Q: What does r2SCAN give for an O atom (bonded to 2 In and 1 Ga; to 2 In and 2 Ga without the defect; 2.37 Å from the defect) at interstitial H (charge -1; as a hydroxyl; nearest metals Ga at 2.4 Å, Zn at 2.7 Å, In at 2.7 Å, Ga at 2.9 Å and Ga at 3.0 Å) in InGaZnO4 (amorphous) (remark: such values missed their lab check; a learned potential made the glass; metals trap two of the electrons, and in HSE06 such forms are almost never as stable as charge +1; includes a lasting rearrangement of the glass; the sign means little, as η is near 1)?
A: The ¹⁷O C_Q is 4.32 MHz and the asymmetry parameter η of the electric field gradient tensor is 0.95.